At the LAK on r²SCAN geometries level, an O atom (bonded to 3 Ga; 3.84 Å from the defect) at an O vacancy holding one H (charge +1; as H on metal; the missing O was bonded to 3 In and 1 Ga; nearest metals In at 2.2 Å, Ga at 2.3 Å, In at 2.3 Å, In at 2.7 Å and Ga at 3.6 Å) in amorphous InGaZnO4 (remark: such values missed their lab check; a learned potential made the glass) shows a ¹⁷O quadrupolar coupling constant C_Q of 5.93 MHz.